Simulation summary

According to rev-vdW-DF2, the reaction Nb(CH3)2Cl* → Nb(CH3)2* + Cl* on Si-terminated NbSi2(10-12) has a d(Nb–Cl) at the transition state for the bond being cleaved of 3.50 Å, a ν‡ (magnitude of the imaginary frequency, fixed slab) of 101 cm-1, a q_ads(TS), net Bader charge of -0.21 e and a ZPE correction to E_a,fwd of -0.05 eV.